PET-MAD-S 1.6 (machine-learned potential) run on ordered WTe0.25S1.75 in Pm (remark: doubtful: it includes the strain energy of another functional's geometry) finished: mixing enthalpy with respect to Pmn21 WTe2 and Pmn21 WS2 = -9.133 meV atom⁻¹